First-principles data

trigonal BiLuO$_2$S [P3m1] by PBEsol => static refractive index n(0) averaged over directions 2.758, n$_e$ − n$_o$ 0.001
MgRuGa [Pmmm] by r2SCAN => enthalpy of formation -0.24 eV per atom